SnSeS (C2/m)
functional: r2SCAN + SOC
valence spin splitting: 0.00 meV
valence spin splitting coefficient α: 0.00 eV Å
conduction spin splitting: 0.00 meV
conduction spin splitting coefficient α: 0.00 eV Å

Cd2ClP3 (C2/c, No. 15)
functional: r2SCAN + SOC
valence spin splitting: 0.00 meV
valence spin splitting coefficient α: 0.00 eV Å
conduction spin splitting: 0.00 meV
conduction spin splitting coefficient α: 0.00 eV Å

LiRbSe3Ti (C2/c, No. 15)
functional: r2SCAN + SOC
valence spin splitting: 0.00 meV
valence spin splitting coefficient α: 0.00 eV Å
conduction spin splitting: 0.00 meV
conduction spin splitting coefficient α: 0.00 eV Å

HIrS2 (P21/m, No. 11)
functional: r2SCAN + SOC
valence spin splitting: 0.00 meV
valence spin splitting coefficient α: 0.00 eV Å
conduction spin splitting: 0.00 meV
conduction spin splitting coefficient α: 0.00 eV Å

CsLi3Y2S5 (Cmcm)
functional: r2SCAN + SOC
valence spin splitting: 0.00 meV
valence spin splitting coefficient α: 0.00 eV Å
conduction spin splitting: 0.00 meV
conduction spin splitting coefficient α: 0.00 eV Å

YAsTe (Pnma)
functional: r2SCAN + SOC
valence spin splitting: 0.00 meV
valence spin splitting coefficient α: 0.00 eV Å
conduction spin splitting: 0.00 meV
conduction spin splitting coefficient α: 0.00 eV Å

Sr3MgGeN4 (Pnna)
functional: r2SCAN + SOC
valence spin splitting: 0.00 meV
valence spin splitting coefficient α: 0.00 eV Å
conduction spin splitting: 0.00 meV
conduction spin splitting coefficient α: 0.00 eV Å

Ba2AcPaAs4 (P2/m)
functional: r2SCAN + SOC
valence spin splitting: 0.00 meV
valence spin splitting coefficient α: 0.00 eV Å
conduction spin splitting: 0.00 meV
conduction spin splitting coefficient α: 0.00 eV Å

AgH6IrNa2 (P-3m1, No. 164)
functional: r2SCAN + SOC
valence spin splitting: 0.00 meV
valence spin splitting coefficient α: 0.00 eV Å
conduction spin splitting: 0.00 meV
conduction spin splitting coefficient α: 0.00 eV Å

C5H6O2 (P212121, No. 19)
functional: r2SCAN + SOC
valence spin splitting: 0.00 meV
conduction spin splitting: 0.00 meV

C16H14CdN6S4 (P-1)
functional: r2SCAN + SOC
valence spin splitting: 0.00 meV
valence spin splitting coefficient α: 0.00 eV Å
conduction spin splitting: 0.00 meV
conduction spin splitting coefficient α: 0.00 eV Å

Ba2BiLaO6 (C2/m, No. 12)
functional: r2SCAN + SOC
valence spin splitting: 0.00 meV
valence spin splitting coefficient α: 0.00 eV Å
conduction spin splitting: 0.00 meV
conduction spin splitting coefficient α: 0.00 eV Å

Ba2K3PaS6 (C2/m, No. 12)
functional: r2SCAN + SOC
valence spin splitting: 0.00 meV
valence spin splitting coefficient α: 0.00 eV Å
conduction spin splitting: 0.00 meV
conduction spin splitting coefficient α: 0.00 eV Å

C3H6BrLiN2 (P21/c)
functional: r2SCAN + SOC
valence spin splitting: 0.00 meV
valence spin splitting coefficient α: 0.00 eV Å
conduction spin splitting: 0.00 meV
conduction spin splitting coefficient α: 0.00 eV Å

caesium guanidinate (Pnma, No. 62)
functional: r2SCAN + SOC
valence spin splitting: 0.00 meV
valence spin splitting coefficient α: 0.00 eV Å
conduction spin splitting: 0.00 meV
conduction spin splitting coefficient α: 0.00 eV Å

C16H15NOS (P1)
functional: r2SCAN + SOC
valence spin splitting: 0.00 meV
conduction spin splitting: 0.00 meV

Be2Cs2O3 (P21/c, No. 14)
functional: r2SCAN + SOC
valence spin splitting: 0.00 meV
valence spin splitting coefficient α: 0.00 eV Å
conduction spin splitting: 0.00 meV
conduction spin splitting coefficient α: 0.00 eV Å

AsSe2Te (P1, No. 1)
functional: r2SCAN + SOC
valence spin splitting: 37 meV
conduction spin splitting: 25 meV
conduction spin splitting coefficient α: 0.30 eV Å

CsAs4O6Br (P6/mmm)
functional: r2SCAN + SOC
valence spin splitting: 0.00 meV
valence spin splitting coefficient α: 0.00 eV Å
conduction spin splitting: 0.00 meV
conduction spin splitting coefficient α: 0.00 eV Å

NaBr·2H2O (P21/c, No. 14)
functional: r2SCAN + SOC
valence spin splitting: 0.00 meV
valence spin splitting coefficient α: 0.00 eV Å
conduction spin splitting: 0.00 meV
conduction spin splitting coefficient α: 0.00 eV Å

C12H14Cl2N2OS (P-1, No. 2)
functional: r2SCAN + SOC
valence spin splitting: 0.00 meV
valence spin splitting coefficient α: 0.00 eV Å
conduction spin splitting: 0.00 meV
conduction spin splitting coefficient α: 0.00 eV Å

AgBr3 (R-3m)
functional: r2SCAN + SOC
valence spin splitting: 0.00 meV
valence spin splitting coefficient α: 0.00 eV Å
conduction spin splitting: 0.00 meV
conduction spin splitting coefficient α: 0.00 eV Å

O6Sr2TeZn (C2/m, No. 12)
functional: r2SCAN + SOC
valence spin splitting: 0.00 meV
valence spin splitting coefficient α: 0.00 eV Å
conduction spin splitting: 0.00 meV
conduction spin splitting coefficient α: 0.00 eV Å

BeLi6O4 (P63mc, No. 186)
functional: r2SCAN + SOC
valence spin splitting: 0.00 meV
conduction spin splitting: 0.00 meV